Computed values

| compound | case | theory | mean Z* of Y [e] | mean Z* of Hf [e] | mean Z* of Zr [e] | mean Z* of P [e] | mean Z* of O [e] |
|---|---|---|---|---|---|---|---|
| Y-P co-doped m-Hf0.5Zr0.5O2 (P21/c), 6.25 cat% Y and 6.25 cat% P | relaxed lattice parameters and positions (zero stress), one Hf14Zr14Y2P2O64 SQS, no configurational averaging | r2SCAN+rVV10 | 3.97 | 5.14 | 5.22 | 4.08 | -2.52 |